Simulation summary

When Rb₂NaUCl₆ (space group P2₁/c, #14) is calculated with r2SCAN+U shifted to the HSE06 gap, the refractive index at long wavelengths is 1.67, the electronic permittivity is 2.78, the refractive index at 589 nm is 1.71, the birefringence at long wavelengths is 0.003, the birefringence at 589 nm is 0.003 and the Abbe number is 19.

When Ca₂Ir₄GaSi₃ (space group P4̄m2, #115) is calculated with r2SCAN, the absorption of a small sphere in water (400 to 700 nm) is 18 μm²/μm³ and the absorption of a small sphere in water (700 to 1350 nm) is 5.5 μm²/μm³.

We ran r2SCAN+rVV10 shifted to the HSE06 gap on Mg₂Ga₂S₅ (space group P3̄m1, #164) and found that its refractive index at long wavelengths is 2.30, its electronic permittivity is 5.30, its refractive index at 589 nm is 2.40, its birefringence at long wavelengths is 0.086, its birefringence at 589 nm is 0.105 and its onset of direct absorption at 1 per μm is 3.10 eV.

We ran r2SCAN+rVV10 on La₆YTe₈ (space group Fm3̄m, #225) and found that its mean Bader basin volume (La) is 24.4 Å³, its mean Bader basin volume (Y) is 17.5 Å³ and its mean Bader basin volume (Te) is 45.5 Å³.

We ran r2SCAN+SOC on NBrCl (space group P1̄, #2) and found that its valence spin splitting is 0.00 meV, its valence spin splitting coefficient α is 0.00 eV Å, its conduction spin splitting is 0.00 meV and its conduction spin splitting coefficient α is 0.00 eV Å.

We ran r2SCAN on Nb₃MoRu₂ (space group Cmmm, #65) and found that its calculated band gap is 0.0 eV.

We ran r2SCAN on Y₄Pd₂Ag (space group R3̄m, #166) and found that its width of hyperbolic range is 0.00 eV and its mean interband ε2 from 800 to 2500 nm is 37.

When Ag₄AuBi (space group Pmma, #51) is calculated with r2SCAN, the electrons per atom (filled shells, Ag 4d) is 9.9, the band centre from the Fermi level (filled shells, Ag 4d) is -4.81 eV, the electrons per atom (filled shells, Au 5d) is 9.8, the band centre from the Fermi level (filled shells, Au 5d) is -4.51 eV, the electrons per atom (filled shells, Bi 6s) is 1.9 and the band centre from the Fermi level (filled shells, Bi 6s) is -11.08 eV.

When Co₂As₂O₅ (space group P1̄, #2) is calculated with r2SCAN+U, the energy above hull is 0.0 meV/atom and the density is 4.76 g/cm³.

When ZnAl₂TeSe₃ (space group P1, #1) is calculated with r2SCAN+rVV10 shifted to the HSE06 gap, the refractive index at long wavelengths is 2.49, the electronic permittivity is 6.18, the refractive index at 589 nm is 2.64, the birefringence at long wavelengths is 0.019, the birefringence at 589 nm is 0.030 and the Abbe number is 13.

When Ba₈AuP₅ (space group I4̄, #82) is calculated with r2SCAN+SOC, the valence spin splitting is 18 meV and the conduction spin splitting is 90 meV.

When C₆H₈NNaO₅ (space group Ima2, #46) is calculated with r2SCAN+rVV10, the field gradient Vzz (Na) is 0.80 ×10²¹ V/m², the field gradient's asymmetry (Na) is 0.04, the quadrupole coupling size (Na) is 2.02 MHz, the highest NQR line (Na) is 1.01 MHz, the field gradient Vzz (N) is -2.50 ×10²¹ V/m² and the field gradient's asymmetry (N) is 0.57.